Simulation summary

Compound & Case & Method & Remark & Result \\
\hline
the reaction Ru(Me-amd)2(CO)2* → Ru(Me-amd)2(CO)* + CO* on Ru/Si-terminated CsCl-type RuSi(110) & Me-amd: N,N'-dimethylacetamidinate & harmonic transition-state theory on optB88-vdW//rev-vdW-DF2 & the same calculation in rev-vdW-DF2 missed its lab check on barriers; no saddle, as the path falls straight to the products & log10 of the forward rate constant in s⁻¹ (200 °C) 9.5; log10 of the forward rate constant in s⁻¹ (300 °C) 9.5; log10 of the forward rate constant in s⁻¹ (400 °C) 9.6; log10 of the backward rate constant in s⁻¹ (300 °C, per site at unit coverages) -8.5; log10 of the reaction probability per collision from the gas (300 °C) -0.7 \\
reaction Ru(EtCp)(dmpd)* → Ru(CH3C(CH)CHC(CH2)CH3)(EtCp)* + H* on Ru(0001) precovered with 3.8 NH per nm² & 1.59 nm² cell, dmpd: 2,4-dimethylpentadienyl & harmonic transition-state theory on RPBE//rev-vdW-DF2 & may be too fast, as any rise to the separated fragments isn't counted; the reactant is unbound in this method, so this means little & log10 of the forward rate constant in s⁻¹ (200 °C) -1.0; log10 of the forward rate constant in s⁻¹ (300 °C) 1.4; log10 of the forward rate constant in s⁻¹ (400 °C) 3.0 \\
surface dissociation step CH3C* + * → CH2C* + H* on Al/Sc-terminated Al3Sc(111) & - & harmonic transition-state theory on rev-vdW-DF2 & this method missed its lab check on barriers & log10 of the forward rate constant in s⁻¹ (200 °C) 7.7; log10 of the forward rate constant in s⁻¹ (300 °C) 8.7; log10 of the forward rate constant in s⁻¹ (400 °C) 9.4; log10 of the backward rate constant in s⁻¹ (300 °C, per site at unit coverages) 6.6 \\
the reaction SiI3OH* → SiI3* + OH* on Si-terminated tetragonal MoSi2(112) & - & harmonic transition-state theory on r²SCAN+rVV10//rev-vdW-DF2 & the same calculation in rev-vdW-DF2 missed its lab check on barriers; only an estimate, as no saddle converged; further bonds break past the saddle & log10 of the forward rate constant in s⁻¹ (200 °C) 9.3; log10 of the forward rate constant in s⁻¹ (300 °C) 10.0; log10 of the forward rate constant in s⁻¹ (400 °C) 10.5; log10 of the backward rate constant in s⁻¹ (300 °C, per site at unit coverages) -2.0; log10 of the reaction probability per collision from the gas (300 °C) -0.8 \\
cyclo[CH(CH2CH3)CH2CH2CH2CH2CH2]* + * → cyclo[C(CH2CH3)CH2CH2CH2CH2CH2]* + H* over Mo(111) & - & harmonic transition-state theory on r²SCAN+rVV10//rev-vdW-DF2 & the same calculation in rev-vdW-DF2 missed its lab check on barriers & log10 of the forward rate constant in s⁻¹ (200 °C) 8.0; log10 of the forward rate constant in s⁻¹ (300 °C) 8.8; log10 of the forward rate constant in s⁻¹ (400 °C) 9.3; log10 of the backward rate constant in s⁻¹ (300 °C, per site at unit coverages) 6.9; log10 of the reaction probability per collision from the gas (300 °C) -0.2 \\
surface dissociation step AlH2Cl* + * → AlH2* + Cl* on Al/Ni-terminated NiAl(110) & - & harmonic transition-state theory on optB88-vdW//rev-vdW-DF2 & the same calculation in rev-vdW-DF2 missed its lab check on barriers; no saddle was found on the path & log10 of the forward rate constant in s⁻¹ (200 °C) 8.0; log10 of the forward rate constant in s⁻¹ (300 °C) 9.0; log10 of the forward rate constant in s⁻¹ (400 °C) 9.8; log10 of the backward rate constant in s⁻¹ (300 °C, per site at unit coverages) 13.1; log10 of the reaction probability per collision from the gas (300 °C) 0.0 \\
process Al(Me-amd)(CH3)2_ad → Al(Me-amd)(CH3)_ad + CH3_ad on the Al/Co-terminated CoAl(110) slab & Me-amd: N,N'-dimethylacetamidinate & harmonic transition-state theory on RPBE//rev-vdW-DF2 & a bond is so stretched that an adsorbate may be little more than its pieces & log10 of the forward rate constant in s⁻¹ (200 °C) 11.0; log10 of the forward rate constant in s⁻¹ (300 °C) 11.4; log10 of the forward rate constant in s⁻¹ (400 °C) 11.8 \\
the reaction CF3CHO* → CF3CO* + H* on Rh(211) & - & harmonic transition-state theory on r²SCAN+rVV10//rev-vdW-DF2 & the same calculation in rev-vdW-DF2 missed its lab check on barriers; the slab's lower magnetic state isn't used & log10 of the forward rate constant in s⁻¹ (200 °C) 11.3; log10 of the forward rate constant in s⁻¹ (300 °C) 11.7; log10 of the forward rate constant in s⁻¹ (400 °C) 11.9; log10 of the backward rate constant in s⁻¹ (300 °C, per site at unit coverages) 6.7; log10 of the reaction probability per collision from the gas (300 °C) 0.0 \\
the reaction TiI4* + Al* → TiI3* + AlI* on Al-terminated Al3Ti(110) & - & harmonic transition-state theory on r²SCAN+rVV10//rev-vdW-DF2 & the same calculation in rev-vdW-DF2 missed its lab check on barriers; may include the slab's own magnetism & log10 of the forward rate constant in s⁻¹ (200 °C, per site at unit coverages) 9.0; log10 of the forward rate constant in s⁻¹ (300 °C, per site at unit coverages) 9.7; log10 of the forward rate constant in s⁻¹ (400 °C, per site at unit coverages) 10.2; log10 of the backward rate constant in s⁻¹ (300 °C, per site at unit coverages) 7.0 \\
reaction Ir(cod)(Cp)* → Ir(Cp)* + cod* on Ir(111) & cod: 1,5-cyclooctadiene & harmonic transition-state theory on optB88-vdW//rev-vdW-DF2 & the same calculation in rev-vdW-DF2 missed its lab check on barriers; DFT didn't follow the whole path & log10 of the forward rate constant in s⁻¹ (200 °C) -4.2; log10 of the forward rate constant in s⁻¹ (300 °C) -1.1; log10 of the forward rate constant in s⁻¹ (400 °C) 1.2; log10 of the backward rate constant in s⁻¹ (300 °C, per site at unit coverages) -18.8; log10 of the reaction probability per collision from the gas (300 °C) -7.7 \\
decomposition of surface-bound CH2C(CH)OH to surface-bound CH2C(CH)O and hydrogen adatom on Cu(111) & - & harmonic transition-state theory on r²SCAN+rVV10//rev-vdW-DF2 & the same calculation in rev-vdW-DF2 missed its lab check on barriers & log10 of the forward rate constant in s⁻¹ (200 °C) 0.9; log10 of the forward rate constant in s⁻¹ (300 °C) 3.0; log10 of the forward rate constant in s⁻¹ (400 °C) 4.5; log10 of the backward rate constant in s⁻¹ (300 °C, per site at unit coverages) 4.8 \\
the reaction CH3CHCH2* → CH2CHCH2* + H* on Co(0001) & - & harmonic transition-state theory on optB88-vdW//rev-vdW-DF2 & the same calculation in rev-vdW-DF2 missed its lab check on barriers & log10 of the forward rate constant in s⁻¹ (200 °C) 7.7; log10 of the forward rate constant in s⁻¹ (300 °C) 8.7; log10 of the forward rate constant in s⁻¹ (400 °C) 9.3; log10 of the backward rate constant in s⁻¹ (300 °C, per site at unit coverages) 6.2; log10 of the reaction probability per collision from the gas (300 °C) -0.2 \\
the reaction AlF2I* → AlFI* + F* on Al-terminated γ-TiAl(110) & - & harmonic transition-state theory on optB88-vdW//rev-vdW-DF2 & the same calculation in rev-vdW-DF2 missed its lab check on barriers & log10 of the forward rate constant in s⁻¹ (200 °C) 6.2; log10 of the forward rate constant in s⁻¹ (300 °C) 7.4; log10 of the forward rate constant in s⁻¹ (400 °C) 8.3; log10 of the backward rate constant in s⁻¹ (300 °C, per site at unit coverages) 10.8; log10 of the reaction probability per collision from the gas (300 °C) 0.0 \\
decomposition of surface-bound BH2Br to surface-bound BH2 and bromine adatom on W(110) & - & harmonic transition-state theory on optB88-vdW//rev-vdW-DF2 & the same calculation in rev-vdW-DF2 missed its lab check on barriers & log10 of the forward rate constant in s⁻¹ (200 °C) 12.6; log10 of the forward rate constant in s⁻¹ (300 °C) 12.7; log10 of the forward rate constant in s⁻¹ (400 °C) 12.7; log10 of the backward rate constant in s⁻¹ (300 °C, per site at unit coverages) 4.0; log10 of the reaction probability per collision from the gas (300 °C) 0.0 \\
loss of one H atom from adsorbed CHCCHCO to the surface, forming CCCHCO* and H*, on Si-terminated CoSi2(111) & - & harmonic transition-state theory on RPBE//rev-vdW-DF2 & - & log10 of the forward rate constant in s⁻¹ (200 °C) 0.2; log10 of the forward rate constant in s⁻¹ (300 °C) 2.6; log10 of the forward rate constant in s⁻¹ (400 °C) 4.3; log10 of the backward rate constant in s⁻¹ (300 °C, per site at unit coverages) 7.0; log10 of the reaction probability per collision from the gas (300 °C) -1.9 \\
CH3CH2CHC* → CH3CHCHC* + H* on the Si-terminated C54-TiSi2(111) surface & - & harmonic transition-state theory on r²SCAN+rVV10//rev-vdW-DF2 & the same calculation in rev-vdW-DF2 missed its lab check on barriers & log10 of the forward rate constant in s⁻¹ (200 °C) 2.2; log10 of the forward rate constant in s⁻¹ (300 °C) 4.0; log10 of the forward rate constant in s⁻¹ (400 °C) 5.2; log10 of the backward rate constant in s⁻¹ (300 °C, per site at unit coverages) 5.7 \\